Calculated properties

* ZrTi₅Ga₃ [P6₃/mcm, no. 193]: DFT-r2SCAN field gradient Vzz (Zr) 7.68 ×10²¹ V/m², field gradient's asymmetry (Zr) 0.00, quadrupole coupling size (Zr) 32.7 MHz, highest NQR line (Zr) 9.80 MHz, field gradient Vzz (Ga) -3.05 ×10²¹ V/m², field gradient's asymmetry (Ga) 0.92
* Na₅TcO₆ [C2/m, no. 12]: r2SCAN shifted to the HSE06 gap onset of direct absorption at 1 per μm 2.91 eV, computed onset above band gap 0.16 eV, onset of direct absorption at 10 per μm 3.16 eV, direct absorption at 589 nm 0.00 per μm, efficiency of an ideal solar cell 0.5 μm thick by direct absorption 5.7 %